Calculated properties

* monoclinic C2TaZr3 (Pm): DFT (PBEsol) (remark: doubtful: the cells may differ in a second way, such as a distortion that only some of them made, so their differences needn't come from the stated change) relative energy vs. P-3m1 ordering -0.340 meV/atom